First-principles data

At the rVV10 level, Cs2PdHg2Cl8 in C2/m shows a lowest Γ-point phonon frequency excluding acoustic modes (imaginary reported as negative) of 23.59 cm-1. At the PET-OMat-S (machine-learned potential) level, BaHfSe3 in P63/mmc shows a lowest Γ-point phonon frequency excluding acoustic modes (imaginary reported as negative) of -63.66 cm-1. According to MACE-MPA-0 (machine-learned potential), YCo₂B₂ in Fddd has a lowest Γ-point phonon frequency excluding acoustic modes (imaginary reported as negative) of 107.2 cm-1. At the MACE-MPA-0 (machine-learned potential) level, VGaO₂ in R-3m (remark: doubtful: it relaxed to a cell whose proportions differ from the given one's by over 8%) shows a lowest Γ-point phonon frequency excluding acoustic modes (imaginary reported as negative) of 41.86 cm-1. According to CHGNet 0.3.0 (machine-learned potential), LaOsSbO₆ in P312 has a lowest Γ-point phonon frequency excluding acoustic modes (imaginary reported as negative) of 80.16 cm-1. According to DFT (PBEsol), ZnAlInS2Te2 in C2 has a lowest Γ-point phonon frequency excluding acoustic modes (imaginary reported as negative) of 56.09 cm-1. At the PET-OMat-S (machine-learned potential) level, BaSrRu₂Rh₄In₈ in P2/m shows a lowest Γ-point phonon frequency excluding acoustic modes (imaginary reported as negative) of 52.94 cm-1. According to PET-OMat-S+D3(BJ) (machine-learned potential), C₅H₈F₄N₂O in C2/c (under 2 GPa pressure) has a lowest Γ-point phonon frequency excluding acoustic modes (imaginary reported as negative) of 55.58 cm-1. According to DFT-LDA, CO₂ in P4₂/mnm (under 4 GPa pressure) has a lowest Γ-point phonon frequency excluding acoustic modes (imaginary reported as negative) of 153.9 cm-1. At the SevenNet-0 (machine-learned potential) level, VMn₃Se₆ in R-3 shows a lowest Γ-point phonon frequency excluding acoustic modes (imaginary reported as negative) of 30.68 cm-1. According to PET-OMat-S (machine-learned potential), Zr₂IrPd₃Si₄ in P-4m2 has a lowest Γ-point phonon frequency excluding acoustic modes (imaginary reported as negative) of 64.00 cm-1. According to PET-OMat-S (machine-learned potential), Y2Zn2Cu in C2/m has a lowest Γ-point phonon frequency excluding acoustic modes (imaginary reported as negative) of 64.19 cm-1. At the hybrid DFT (HSE06) level, Y2Pt3PdSn2 in P3m1 shows a lowest Γ-point phonon frequency excluding acoustic modes (imaginary reported as negative) of 59.04 cm-1. According to DFT (r2SCAN), In₂GaAlSb₄ in Amm2 ((001) biaxial strain, ε∥ = +1%, ε⊥ = 0) has a lowest Γ-point phonon frequency excluding acoustic modes (imaginary reported as negative) of 36.38 cm-1. At the PET-OMat-S (machine-learned potential) level, Sr2CuMn3P4 in P-4m2 shows a lowest Γ-point phonon frequency excluding acoustic modes (imaginary reported as negative) of -82.03 cm-1. According to MACE-MPA-0 (machine-learned potential), Fe₅PtPd₄ in Cmmm has a lowest Γ-point phonon frequency excluding acoustic modes (imaginary reported as negative) of 79.84 cm-1. According to DFT (r2SCAN), Pt₃Ni₄Cu in I4/mmm (remark: doubtful) has a lowest Γ-point phonon frequency excluding acoustic modes (imaginary reported as negative) of 83.87 cm-1. According to DFT (PBEsol), AgCu3Au3 in I4mm has a lowest Γ-point phonon frequency excluding acoustic modes (imaginary reported as negative) of 49.79 cm-1. At the SevenNet-l3i5 (machine-learned potential) level, TiNiAl3 in P3m1 shows a lowest Γ-point phonon frequency excluding acoustic modes (imaginary reported as negative) of 115.8 cm-1. According to Stillinger-Weber (force field), Zn₂Cd₃Se₃Te₂ in R3m has a lowest Γ-point phonon frequency excluding acoustic modes (imaginary reported as negative) of 33.47 cm-1. According to DFT (PBEsol), AgPt₂CoAl₄ in Cmmm has a lowest Γ-point phonon frequency excluding acoustic modes (imaginary reported as negative) of 55.05 cm-1. According to DFT (PBEsol), WO3 in P6/mmm has a lowest Γ-point phonon frequency excluding acoustic modes (imaginary reported as negative) of -269.1 cm-1. At the DFT (PBEsol) level, Pb₃HgTe₄ in R-3m shows a lowest Γ-point phonon frequency excluding acoustic modes (imaginary reported as negative) of 37.69 cm-1. According to DFT (PBEsol), In2SnF6 in Fm-3m has a lowest Γ-point phonon frequency excluding acoustic modes (imaginary reported as negative) of -54.66 cm-1. According to DFT (r2SCAN), a sheet of Tl2O has a lowest Γ-point phonon frequency excluding acoustic modes (imaginary reported as negative) of 41.52 cm-1. At the MACE-MPA-0 (machine-learned potential) level, BaCo2Si in Pmmn shows a lowest Γ-point phonon frequency excluding acoustic modes (imaginary reported as negative) of 37.94 cm-1. According to DFT (PBEsol), PbZnS2O8 in P-3 has a lowest Γ-point phonon frequency excluding acoustic modes (imaginary reported as negative) of 13.87 cm-1, a relative permittivity εr (electronic contribution, averaged over directions) of 3.380, a n∞ (orientational average) of 1.838 and a signed birefringence (nε − nω) of -0.042. According to DFT (PBEsol), Ta₃PdIr₂ in P4/mmm has a lowest Γ-point phonon frequency excluding acoustic modes (imaginary reported as negative) of 67.28 cm-1. According to PET-OMat-S (machine-learned potential), Fe10AlGa5 in Immm has a lowest Γ-point phonon frequency excluding acoustic modes (imaginary reported as negative) of 90.90 cm-1. At the PET-OMAD-S (machine-learned potential) level, RhPdAs in P-62m shows a lowest Γ-point phonon frequency excluding acoustic modes (imaginary reported as negative) of 72.92 cm-1. At the MACE-MPA-0 (machine-learned potential) level, Ce₂O₂Cl₅ in Cmmm shows a lowest Γ-point phonon frequency excluding acoustic modes (imaginary reported as negative) of 21.13 cm-1. At the EAM (force field) level, Ta₁₁Mo in Cmmm shows a lowest Γ-point phonon frequency excluding acoustic modes (imaginary reported as negative) of 69.36 cm-1.